mitrofanovite Pt<sub>3</sub>Te<sub>4</sub> was studied in r²SCAN+rVV10, where its formation energy equals -0.41 eV/atom.